According to MS2, the (111) face of fcc Au (9.4 Å thick layer) has a γ_surf of 1.04 J m⁻². When Au (fcc, Fm-3m) is measured, the mean surface energy is 1.4 J/m² (solid surface tension).